Y₂La₂CSb₂ in I4/mmm, tetragonal was studied in r2SCAN+rVV10, where its average interband dielectric loss factor ε″ over the 800–2500 nm band equals 14.
Pt₃CaAs in P4/nmm, tetragonal was studied in DFT (r2SCAN), where its ρλ product along the least favorable axis equals 18.2 ×10⁻¹⁶ Ω m².